We ran HSE12 on the (001) facet of AgNiO2 [C2/c] (7.4 Å thick film) and found that its net magnetization is 0.25 Bohr magnetons per atom. When Co4FePt5 [Pmmm] is calculated with DFT-PBEsol, the net magnetization is 1.22 Bohr magnetons per atom. We ran DFT-PBEsol on the (110) facet of Ga4Mn5V [P4/mmm] (8.0 Å thick film) (remark: doubtful) and found that its net magnetization is 1.09 Bohr magnetons per atom. When the (10-11) facet of Ni3Pd2 [R-3m] (9.0 Å thick film) is calculated with vdW-DF2, the net magnetization is 0.51 Bohr magnetons per atom. We ran HSE03 on the (10-10) surface of ScCo2 [P63/mmc] (4.1 Å film) and found that its net magnetization is 1.00 Bohr magnetons per atom. When Fe2GeMnN [I4/mcm] is calculated with DFT-PBEsol (remark: not the ground state; doubtful), the net magnetization is 0.22 Bohr magnetons per atom. We ran optB88-vdW on the (101) facet of FeGa2Ir3 [P4/mmm] (5.7 Å thick film) and found that its net magnetization is 0.62 Bohr magnetons per atom. We ran HISS on KLaMnO5Y [Imm2] and found that its net magnetization is 0.44 Bohr magnetons per atom. We ran DFT (r2SCAN) on Co5Ir3Ti8 [I4/mmm] and found that its net magnetization is 0.44 Bohr magnetons per atom. We ran DFT-PBEsol on a thin (010)-oriented layer of Ba3Cu2O5 (~8 Å thick, indexed on the ordered crystal's axes, outermost Ba replaced by Ca) and found that its net magnetization is 0.10 Bohr magnetons per atom. When a nanosheet of ClO2U is calculated with DFT-PBEsol, the net magnetization is 0.25 Bohr magnetons per atom. When MoCo3 [Pmmn] is calculated with WC, the net magnetization is 0.34 Bohr magnetons per atom.